First-principles data

DFT-PBEsol predicts that an adsorbed Ni monomer on two Ni monolayers grown pseudomorphically on Ru(0001) (remark: it's partly embedded in the top layer; the added element's arrangement is assumed) has an adatom–Ni bond length (shortest) at the most stable site of 2.22 Å, an adsorption height at the most stable site, measured from the clean surface's topmost atom of 0.64 Å, a Bader charge at the most stable site of -0.03 e and a magnitude of the adatom's Hirshfeld magnetic moment (spin only) at the lowest-energy site of 0.78 μ_B.